Simulation summary

We ran DFT-r2SCAN on Rb₂MnPtF₆ (I4/mmm) and found that its calculated band gap is 1.34 eV.
When LaPtAu (C2/m) is calculated with DFT-PBE, the calculated band gap is 0.00 eV.
We ran r2SCANh on LiCaBi (F-43m) and found that its calculated band gap is 2.18 eV.
We ran DFT-PBE on ordered Mg₀.₅Zn₀.₅S (P3m1) and found that its calculated band gap is 2.38 eV.
When BaCo₂O₄ (Cmce) is calculated with r2SCAN+U, the calculated band gap is 1.54 eV.
When Cs₃BiTe₃ (R3c) is calculated with DFT-PBE, the calculated band gap is 1.59 eV.
We ran DFT-HSE06 on Li₈O(BO₃)₂ (P1̄) and found that its calculated band gap is 6.30 eV.
When CuMnF₄ (I4/mcm) is calculated with DFT-HSE06, the calculated band gap is 3.96 eV.